Computed values

| formula | space group | system | functional | remark | substitution energy [eV] |
|---|---|---|---|---|---|
| Hf2Nb2S5Te3 | No. 6 | substitutional bismuth impurity at the tellurium site (site 3 of 3), 1 in 6 | HSE06+D3(BJ) | - | 1.27 |
| ZrNb2MoS8 | No. 156 | substitutional chromium impurity at the niobium site (site 1 of 2), 1 in 6 | SevenNet-l3i5 (machine-learned potential) | doubtful: it includes the strain energy of another functional's geometry | 1.59 |
| Cr3Si-type Mo3Sn | - | substitutional beryllium impurity at the tin site, 1 in 8 | hybrid DFT (HSE06) | - | -0.35 |
| Ta3W3Mo2 | No. 38 | substitutional vanadium impurity at the tantalum site (next to 2 Mo, 2 Ta and 4 W), 1 in 12 | PET-MAD-S 1.6 (machine-learned potential) | - | -0.06 |
| AgZn2Ga | No. 123 | substitutional copper impurity at the zinc site, 1 in 16 | PET-OMat-S (machine-learned potential) | - | -0.03 |
| MgY2Al | P4/mmm | Sn substituting for Al, 1 in 8 | r2SCAN+SOC | doubtful: it includes the strain energy of another functional's geometry | -0.83 |
| CaAuAl2 | No. 63 | substitutional lead impurity at the aluminum site, 1 in 16 | r2SCAN+rVV10 | - | 0.53 |
| Sr3Ag11 | No. 12 | substitutional yttrium impurity at the strontium site (16-fold site), 1 in 6 | optB86b-vdW | doubtful: it includes the strain energy of another functional's geometry | 0.12 |